DFT results

Task: estimate the PBEsol with a finer k-mesh on r2SCAN+rVV10 geometries result for a shorted metal-ferroelectric-metal structure of Pca2_1 HfO2(111) with Ru(0001) as top and bottom electrodes (6 cation planes thick, hcp Ru strained to fit the film, abrupt single-domain model, polarization counted from cubic fluorite, with 1/2 O added for each outermost cation at its top interface, polarized away from the top interface) (remark: not checked against measurements; includes any change in the interface's reconstruction).
Answer: uncorrected change in energy on oxygen uptake by the stoichiometric interface, with O2 at 0 K as reference -2.40 eV per O added

Task: estimate the r2SCAN+rVV10 result for a shorted metal-ferroelectric-metal structure of Pca2_1 ZrO2(001) with Mo(110) as top and bottom electrodes (8 cation planes thick, bcc Mo strained to fit the film, abrupt single-domain model, polarization counted from cubic fluorite, with 1 O added for each outermost cation at its top interface, polarized away from the top interface) (remark: not checked against measurements; an energy is sensitive to the k-mesh; includes any change in the interface's reconstruction).
Answer: uncorrected change in energy on oxygen uptake by the stoichiometric interface, with O2 at 0 K as reference -4.02 eV per O added